Simulation summary

r2SCAN+rVV10 gives tetragonal NbV3O10 in I4/mmm, No. 139 a net magnetization of 0.0 μ_B/atom.
r²SCAN predicts that rhombohedral antimony trichloride in R-3c, No. 167 has a net magnetization of 0.0 μ_B/atom.
PBEsol gives Y3AlB in Pm-3m a net magnetization of 0.0 μ_B/atom.
r²SCAN predicts that cubic Y3S4 in Pm-3m, No. 221 has a net magnetization of 0.0 μ_B/atom.
r2SCAN+rVV10 gives hexagonal Ba2CuGa3 in P-6m2, No. 187 (remark: the magnetic order is undecided) a net magnetization of 0.1 μ_B/atom.
r2SCAN+U predicts that tetragonal Pt2TiO4 in I4_1/amd, No. 141 has a net magnetization of 0.0 μ_B/atom.
r²SCAN predicts that tetragonal Ba4NiP2 in I-42d, No. 122 has a net magnetization of 0.0 μ_B/atom.
r²SCAN predicts that Sb2O2(SO4) in C2/c has a net magnetization of 0.0 μ_B/atom.
r²SCAN predicts that RbMn4O8 in P2/m (remark: the magnetic order is undecided) has a net magnetization of 0.1 μ_B/atom.
r²SCAN gives orthorhombic BiTaTeO6 in Pna2_1, No. 33 a net magnetization of 0.0 μ_B/atom.
r2SCAN+U predicts that orthorhombic FeTi2NbO8 in Amm2, No. 38 has a net magnetization of 0.0 μ_B/atom.
r²SCAN predicts that trigonal Na2MgCdP2 in P3m1, No. 156 has a net magnetization of 0.0 μ_B/atom.
r²SCAN gives V6GeSi in Pm-3 (remark: the magnetic order is undecided) a net magnetization of 0.2 μ_B/atom.
r²SCAN predicts that tetragonal TiMoRe2 in P4/mmm, No. 123 has a net magnetization of 0.0 μ_B/atom.
r2SCAN+rVV10 gives orthorhombic Rb2PdP2 in Cmcm, No. 63 a net magnetization of 0.0 μ_B/atom.
r²SCAN predicts that PaB12 in P63/mmc has a net magnetization of 0.0 μ_B/atom.